DFT results

## a 3-layer stack of MoS2 in AbA BaB AbA stacking, sites lettered from the bottom, anions in capitals
optB86b-vdW results
remark: not checked against measurements
unit-cell parameter frozen at the single-layer value: 3.161 angstrom
areal binding energy per interlayer interface: 25.30 meV/Å^2
electrostatic potential difference (vacuum above minus vacuum below): 0.0 mV
out-of-plane 2D polarization (positive upward): 0.000 pC/m

## 5-layer stack of BN in Ab Ba Cb Ba Ab stacking, site order: bottom to top, uppercase = anion
r2SCAN+rVV10 results
unit-cell parameter frozen at the single-layer value: 2.498 angstrom

## antiparallel bilayer of WS2 sliding from AbA BaB to AbA CbC stacking, site order: bottom to top, uppercase = anion
r2SCAN+rVV10 results
unit-cell parameter frozen at the single-layer value: 3.173 angstrom